Computed values

According to DFT-HSE06, Ag6SiO4(SeO4) (I41/amd) has a theoretical band gap of 0.81 eV.